| formula | space group | case | method | remark | E_surf [J/m²] |
|---|---|---|---|---|---|
| BiGaO3 | P21/c | (001) surface, 15.1 Å film | vdW-DF-C09 | doubtful: it includes the strain energy of another functional's geometry | 0.6 |